DFT-r2SCAN run on Sn3Ge3Se3Te2S in Amm2, no. 38 (remark: doubtful: it includes the strain energy of another functional's geometry) finished: energy of mixing from SnGeSeTe and SnGeSeS in the Amm2 structure = 9.966 meV/atom